CaAg$_3$Ga$_2$ (Cmmm, orthorhombic); r2SCAN; room-temperature resistivity: 17.6 μΩ·cm